Simulation summary

Q: What does PBE0-D3(BJ)//ωB97X-D3(BJ) give for gaseous RhCl3 (name: rhodium trichloride) (remark: not checked against measurements; a ground state's spin is unsure)?
A: The first vertical ionization energy is 9.96 eV, the adiabatic ionization energy is 9.81 eV, the vertical electron affinity (VEA) is 3.04 eV and the adiabatic electron affinity EA_ad is 4.12 eV.

Task: estimate the CCSD(T)//ωB97X-D3(BJ) result for gaseous CH3CO (name: acetyl radical) (remark: not checked against measurements).
Answer: first vertical ionization energy 8.27 eV and vertical detachment energy of the anion 0.68 eV

Task: estimate the r2SCAN-D4//ωB97X-D3(BJ) result for gaseous MeCN (name: acetonitrile) (remark: this method's mean absolute error is over its lab check's limit).
Answer: first vertical ionization energy 12.13 eV

Task: estimate the r2SCAN-D4//ωB97X-D3(BJ) result for gaseous AlMe2(OAc) (name: (acetato)dimethylaluminium) (remark: not checked against measurements).
Answer: first vertical ionization energy 9.32 eV and adiabatic ionization energy 8.59 eV

Q: What does B2GP-PLYP-D3(BJ)//ωB97X-D3(BJ) give for gaseous PtOBr (name: bromooxoplatinum) (remark: not checked against measurements; a ground state's spin is unsure)?
A: The first vertical ionization energy is 10.40 eV, the adiabatic ionization energy is 10.07 eV, the vertical electron affinity (VEA) is 3.07 eV and the adiabatic electron affinity EA_ad is 3.73 eV.

Q: What does PBE0-D3(BJ)//ωB97X-D3(BJ) give for gaseous H3PO4 (name: phosphoric acid)?
A: The first vertical ionization energy is 11.29 eV.

Task: estimate the B2GP-PLYP-D3(BJ)//ωB97X-D3(BJ) result for gaseous FCN (name: cyanogen fluoride).
Answer: first vertical ionization energy 13.64 eV, adiabatic ionization energy 13.24 eV and adiabatic electron affinity EA_ad 0.32 eV

Q: What does ωB97M-V//ωB97X-D3(BJ) give for gaseous SnH2(NCMe) (name: (acetonitrile)dihydridotin) (remark: not checked against measurements)?
A: The first vertical ionization energy is 7.50 eV, the adiabatic ionization energy is 7.01 eV, the adiabatic electron affinity (anion is a weakly bound complex of fragments) is 1.03 eV and the vertical detachment energy (VDE) of the anion as a loosely bound fragment complex is 1.59 eV.

Task: estimate the CCSD(T)//ωB97X-D3(BJ) result for gaseous Al(NH2)2 (name: diamidoaluminium) (remark: not checked against measurements).
Answer: first vertical ionization energy 7.74 eV, adiabatic ionization energy 6.65 eV, vertical electron affinity (VEA) 0.78 eV, adiabatic electron affinity EA_ad 1.09 eV and vertical detachment energy of the anion 1.36 eV

Task: estimate the ωB97M-V//ωB97X-D3(BJ) result for gaseous SeMeBr (name: bromo(methyl)selenium) (remark: not checked against measurements).
Answer: first vertical ionization energy 8.71 eV, adiabatic ionization energy 8.63 eV, vertical electron affinity (VEA) 0.29 eV, adiabatic electron affinity EA_ad 1.59 eV and vertical detachment energy of the anion 2.87 eV

Q: What does ωB97M-V//ωB97X-D3(BJ) give for gaseous InH(OtBu) (name: (tert-butoxo)hydridoindium) (remark: not checked against measurements)?
A: The first vertical ionization energy is 7.67 eV, the adiabatic ionization energy is 6.65 eV, the vertical electron affinity (VEA) is 1.36 eV, the adiabatic electron affinity EA_ad is 1.86 eV and the vertical detachment energy of the anion is 2.28 eV.

Q: What does ωB97M-V//ωB97X-D3(BJ) give for gaseous SnF4(PMe3) (name: tetrafluoro(trimethylphosphine)tin) (remark: not checked against measurements)?
A: The first vertical ionization energy is 10.53 eV, the adiabatic ionization energy is 8.97 eV, the adiabatic electron affinity EA_ad is 1.32 eV and the vertical detachment energy of the anion is 2.75 eV.

Task: estimate the r2SCAN-D4//ωB97X-D3(BJ) result for gaseous Bi(vinyl)2 (name: divinylbismuth) (remark: not checked against measurements).
Answer: first vertical ionization energy 7.03 eV, adiabatic ionization energy 7.05 eV, vertical electron affinity (VEA) 1.12 eV, adiabatic electron affinity EA_ad 1.25 eV and vertical detachment energy of the anion 1.23 eV

Task: estimate the B2GP-PLYP-D3(BJ)//ωB97X-D3(BJ) result for gaseous Al(OMe) (name: methoxoaluminium) (remark: not checked against measurements).
Answer: first vertical ionization energy 8.74 eV and adiabatic ionization energy 8.62 eV

Task: estimate the ωB97M-V//ωB97X-D3(BJ) result for gaseous BH(OEt) (name: ethoxohydridoboron) (remark: not checked against measurements).
Answer: first vertical ionization energy 7.70 eV, adiabatic ionization energy 6.03 eV, adiabatic electron affinity EA_ad 0.15 eV and vertical detachment energy of the anion 0.45 eV

Q: What does PBE0-D3(BJ)//ωB97X-D3(BJ) give for gaseous SiF3(O2CH) (name: trifluoro(formato)silane) (remark: not checked against measurements)?
A: The first vertical ionization energy is 11.85 eV, the adiabatic ionization energy is 11.15 eV, the adiabatic electron affinity EA_ad is 0.54 eV and the vertical detachment energy of the anion is 2.70 eV.

Q: What does CCSD(T)//ωB97X-D3(BJ) give for gaseous Ta(NtBu) (name: (tert-butylimido)tantalum) (remark: not checked against measurements)?
A: The first vertical ionization energy is 6.92 eV.

Task: estimate the r2SCAN-D4//ωB97X-D3(BJ) result for gaseous TeO (name: tellurium monoxide) (remark: not checked against measurements).
Answer: first vertical ionization energy 9.42 eV, adiabatic ionization energy 9.46 eV, vertical electron affinity (VEA) 1.48 eV and vertical detachment energy of the anion 1.63 eV

Q: What does B2GP-PLYP-D3(BJ)//ωB97X-D3(BJ) give for gaseous Ta(NtBu)Br2 (name: dibromo(tert-butylimido)tantalum) (remark: not checked against measurements)?
A: The first vertical ionization energy is 7.84 eV, the adiabatic ionization energy is 7.38 eV and the vertical electron affinity (VEA) is 1.41 eV.

Task: estimate the CCSD(T)//ωB97X-D3(BJ) result for gaseous COBr2 (name: carbonyl bromide).
Answer: first vertical ionization energy 10.98 eV

Task: estimate the r2SCAN-D4//ωB97X-D3(BJ) result for gaseous MnOCl2 (name: dichlorooxomanganese) (remark: not checked against measurements).
Answer: first vertical ionization energy 10.26 eV, adiabatic ionization potential with rearrangement of the cation 10.69 eV, vertical electron affinity (VEA) 2.47 eV, adiabatic electron affinity EA_ad 2.91 eV and vertical detachment energy of the anion 3.86 eV

Task: estimate the r2SCAN-D4//ωB97X-D3(BJ) result for gaseous V(SH)2 (name: bis(sulfanyl)vanadium) (remark: not checked against measurements).
Answer: first vertical ionization energy 8.39 eV, adiabatic ionization energy 7.76 eV, vertical electron affinity (VEA) 1.63 eV, adiabatic electron affinity EA_ad 1.67 eV and vertical detachment energy of the anion 1.77 eV

Task: estimate the CCSD(T)//ωB97X-D3(BJ) result for gaseous Al(vinyl) (name: vinylaluminium) (remark: not checked against measurements).
Answer: first vertical ionization energy 8.02 eV and adiabatic ionization energy 7.91 eV

Q: What does ωB97M-V//ωB97X-D3(BJ) give for gaseous Zr(SiH3)4 (name: tetrakis(silyl)zirconium) (remark: not checked against measurements)?
A: The first vertical ionization energy is 8.96 eV, the adiabatic ionization potential with rearrangement of the cation is 6.24 eV, the vertical electron affinity (VEA) is 2.27 eV, the adiabatic electron affinity EA_ad is 2.63 eV and the vertical detachment energy of the anion is 2.81 eV.